DFT results

non-crystalline Ga-Zn oxide of metal composition Ga:Zn = 2:1, O vacancy holding one H (charge 0; as H on metal; the missing O was bonded to 3 Ga; nearest metals Ga at 1.5 Å, Ga at 2.0 Å, Ga at 2.7 Å, Zn at 2.8 Å and Zn at 3.4 Å); HSE06 (remark: not checked against measurements; a learned potential made the glass); energy above the average of the two neighbouring charge states (positive values indicate a form that is never stable): 0.50 eV
amorphous In-Ga-Zn-O (In:Ga:Zn = 2:1:2), O vacancy (charge +1; the missing O was bonded to 2 Ga and 1 Zn; nearest metals Ga at 1.7 Å, Zn at 2.0 Å, Ga at 2.3 Å, Zn at 3.0 Å and In at 3.1 Å); HSE06 (remark: not checked against measurements; a learned potential made the glass; it may ionize in a larger cell); energy above the average of the two neighbouring charge states (positive values indicate a form that is never stable): 0.55 eV
underdense amorphous InGaZnO4 of density 5.24 g/cm³, O vacancy (charge +1; the missing O was bonded to 2 In and 2 Zn; nearest metals In at 2.2 Å, Zn at 2.4 Å, In at 2.5 Å, Zn at 2.6 Å and Ga at 3.7 Å); HSE06 (remark: not checked against measurements; a learned potential made the glass); energy above the average of the two neighbouring charge states (positive values indicate a form that is never stable): 0.62 eV
amorphous In-Ga-Zn-O (In:Ga:Zn = 1:2:1), O vacancy (charge +1; the missing O was bonded to 1 In, 1 Ga and 1 Zn; nearest metals Ga at 2.0 Å, Zn at 2.0 Å, In at 2.9 Å, Ga at 3.1 Å and Ga at 3.2 Å); HSE06 (remark: not checked against measurements; a learned potential made the glass); energy above the average of the two neighbouring charge states (positive values indicate a form that is never stable): 0.42 eV
non-crystalline Ga-Zn oxide of metal composition Ga:Zn = 1:5, O vacancy (charge +1; the missing O was bonded to 1 Ga and 2 Zn; nearest metals Ga at 1.7 Å, Zn at 1.9 Å, Zn at 2.3 Å, Zn at 3.3 Å and Zn at 3.6 Å); HSE06 (remark: not checked against measurements; a learned potential made the glass; the structure isn't a minimum in HSE06); energy above the average of the two neighbouring charge states (positive values indicate a form that is never stable): 0.60 eV
amorphous In-Ga-Zn-O (In:Ga:Zn = 2:3:1), O vacancy (charge +1; the missing O was bonded to 2 Ga and 1 Zn; nearest metals Ga at 1.8 Å, Zn at 2.1 Å, Ga at 2.2 Å, Zn at 2.8 Å and Ga at 3.2 Å); HSE06 (remark: not checked against measurements; a learned potential made the glass; it may ionize in a larger cell); energy above the average of the two neighbouring charge states (positive values indicate a form that is never stable): 0.68 eV
non-crystalline In-Ga oxide of metal composition In:Ga = 2:1, O vacancy (charge +1; the missing O was bonded to 4 In; nearest metals In at 2.1 Å, In at 2.2 Å, In at 2.4 Å, In at 2.5 Å and Ga at 3.4 Å); HSE06 (remark: not checked against measurements; a learned potential made the glass; it may ionize in a larger cell); energy above the average of the two neighbouring charge states (positive values indicate a form that is never stable): 0.67 eV
amorphous In-Ga-Zn-O (In:Ga:Zn = 1:1:2), O vacancy holding one H (charge 0; as H on metal; the missing O was bonded to 1 In, 1 Ga and 2 Zn; nearest metals Ga at 1.8 Å, Zn at 2.3 Å, In at 2.5 Å, Zn at 2.5 Å and Ga at 3.4 Å); HSE06 (remark: not checked against measurements; a learned potential made the glass); energy above the average of the two neighbouring charge states (positive values indicate a form that is never stable): 0.90 eV
amorphous Ga-Zn oxide (Ga:Zn = 1:1), O vacancy holding one H (charge 0; as H on metal; the missing O was bonded to 2 Ga and 1 Zn; nearest metals Zn at 1.9 Å, Ga at 1.9 Å, Ga at 2.3 Å, Zn at 3.3 Å and Ga at 3.3 Å); HSE06 (remark: not checked against measurements; a learned potential made the glass); energy above the average of the two neighbouring charge states (positive values indicate a form that is never stable): 1.42 eV
amorphous In-Ga-Zn-O (In:Ga:Zn = 1:3:6), O vacancy holding one H (charge 0; as H on metal; the missing O was bonded to 1 Ga and 3 Zn; nearest metals Ga at 1.8 Å, Zn at 1.9 Å, Zn at 2.2 Å, Zn at 2.7 Å and Zn at 3.3 Å); HSE06 (remark: not checked against measurements; a learned potential made the glass); energy above the average of the two neighbouring charge states (positive values indicate a form that is never stable): 1.03 eV
amorphous In-Ga-Zn oxide (In:Ga:Zn = 1:4:1), O vacancy holding one H (charge 0; as H on metal; the missing O was bonded to 2 Ga; nearest metals Ga at 1.8 Å, Ga at 2.5 Å, Zn at 2.7 Å, Ga at 2.8 Å and Zn at 3.0 Å); HSE06 (remark: not checked against measurements; a learned potential made the glass); energy above the average of the two neighbouring charge states (positive values indicate a form that is never stable): 1.32 eV
amorphous In-Ga oxide (In:Ga = 1:1), O vacancy (charge +1; the missing O was bonded to 3 Ga; nearest metals Ga at 1.8 Å, Ga at 2.0 Å, Ga at 2.5 Å, In at 3.4 Å and Ga at 3.9 Å); HSE06 (remark: not checked against measurements; a learned potential made the glass; it may ionize in a larger cell); energy above the average of the two neighbouring charge states (positive values indicate a form that is never stable): 1.29 eV
non-crystalline Ga-Zn oxide of metal composition Ga:Zn = 5:1, O vacancy (charge +1; the missing O was bonded to 3 Ga; nearest metals Ga at 1.8 Å, Ga at 2.1 Å, Ga at 2.6 Å, Ga at 3.1 Å and Ga at 3.1 Å); HSE06 (remark: not checked against measurements; a learned potential made the glass); energy above the average of the two neighbouring charge states (positive values indicate a form that is never stable): 0.79 eV
non-crystalline In-Ga oxide of metal composition In:Ga = 3:1, O vacancy (charge +1; the missing O was bonded to 2 In and 1 Ga; nearest metals Ga at 2.0 Å, In at 2.3 Å, In at 2.4 Å, Ga at 2.9 Å and In at 3.5 Å); HSE06 (remark: not checked against measurements; a learned potential made the glass; it may ionize in a larger cell); energy above the average of the two neighbouring charge states (positive values indicate a form that is never stable): 0.88 eV
amorphous In-Ga-Zn-O (In:Ga:Zn = 1:3:2), O vacancy (charge +1; the missing O was bonded to 2 Ga and 1 Zn; nearest metals Ga at 1.8 Å, Ga at 1.8 Å, Zn at 2.1 Å, Ga at 2.9 Å and Zn at 3.5 Å); HSE06 (remark: not checked against measurements; a learned potential made the glass); energy above the average of the two neighbouring charge states (positive values indicate a form that is never stable): 0.89 eV
am-Ga2O3, O vacancy holding one H (charge 0; as H on metal; the missing O was bonded to 3 Ga; nearest metals Ga at 1.6 Å, Ga at 1.8 Å, Ga at 2.0 Å, Ga at 3.2 Å and Ga at 3.4 Å); HSE06 (remark: not checked against measurements; a learned potential made the glass); energy above the average of the two neighbouring charge states (positive values indicate a form that is never stable): 0.74 eV
amorphous In-Ga-Zn oxide (In:Ga:Zn = 2:1:3), O vacancy (charge +1; the missing O was bonded to 1 In and 2 Zn; nearest metals In at 1.4 Å, Zn at 2.5 Å, Zn at 2.8 Å, In at 3.0 Å and Zn at 3.2 Å); HSE06 (remark: not checked against measurements; a learned potential made the glass); energy above the average of the two neighbouring charge states (positive values indicate a form that is never stable): 0.85 eV